Calculated properties

compound  space group  case  method  remark  result
hydroxylated m-HfO2(-111) surface (OH coverage: 2.3 nm⁻² terminal, 2.3 nm⁻² bridging)  -  band of the bend of CH bonded to two C (the 6th highest in wavenumber of 9 such; 3 modes per cell) at the reacting site after the step OH* + aniline → NHPh* + H2O, in-plane cell area of 1.3 nm²  r2SCAN+rVV10  not checked against measurements; the product may have lower forms  infrared intensity (per cell, field normal to the surface) 2.6 km/mol
amorphous SiO2 surface with an OH density of 4.1 nm⁻²  -  reaction O-H* + MoCl5 → O-MoCl4* + HCl at a full inhibitor layer of (dimethylamino)trimethylsilane (bound by SiMe3(NMe2) + H* → SiC3H9* + C2H7N; 2.8 per nm²), A = 1.45 nm² per cell  HSE06-D3(BJ)//r2SCAN+rVV10  not checked against measurements; one patch of a glass that a learned potential made; the slab has a lower form  reaction energy (from the separated reactants to the adsorbed products) 1.32 eV
the gas-phase reaction HfCpF3 → HfCpF2 + F  -  -  CCSD(T)//PBE0-D3(BJ)  not checked against measurements  bond dissociation enthalpy at 298 K 656.6 kJ/mol
Rh  Fm-3m  free-standing 1.76 nm thick (111) film, 8 atomic layers, with 8 O atoms/nm² adsorbed in an ordered layer on the top face  r2SCAN  this method missed its lab check on elements' work functions; magnetic here, unlike the bulk, perhaps spuriously  work function (mean of the top and bottom faces) 5.65 eV